{"compound": "PbHfCSn", "space_group": "P3m1, trigonal", "method": "rev-vdW-DF2", "crystallographic density D_x [g cm⁻³]": 9.472, "mean nearest-neighbour (NN) spacing [Å]": 2.432, "lattice parameter a [Å]": 3.469, "cell parameter along the c axis [Å]": 26.06, "first-shell ⟨d⟩ at the Hf site [Å]": 2.120}
{"compound": "Ag3Ni3Sn2", "space_group": "P-4m2, tetragonal", "method": "PBEsol", "crystallographic density D_x [g cm⁻³]": 10.13, "mean nearest-neighbour (NN) spacing [Å]": 2.660, "lattice parameter a [Å]": 4.278, "cell parameter along the c axis [Å]": 6.605, "average distance from the Ni site to its 12 nearest neighbors [Å]": 2.797}
{"compound": "ordered Zr0.5Hf0.5WSi2", "space_group": "Pm, monoclinic", "method": "PBEsol", "crystallographic density D_x [g cm⁻³]": 10.10, "mean nearest-neighbour (NN) spacing [Å]": 2.527, "lattice parameter a [Å]": 4.953, "unit-cell edge length b [Å]": 3.977, "cell parameter along the c axis [Å]": 6.256, "∠(a, c) of the conventional cell [°]": 90.29}
{"compound": "SnReSe4", "space_group": "P2/m, monoclinic", "method": "rev-vdW-DF2", "crystallographic density D_x [g cm⁻³]": 7.400, "mean nearest-neighbour (NN) spacing [Å]": 2.556, "lattice parameter a [Å]": 5.572, "unit-cell edge length b [Å]": 3.629, "cell parameter along the c axis [Å]": 6.899, "∠(a, c) of the conventional cell [°]": 92.92}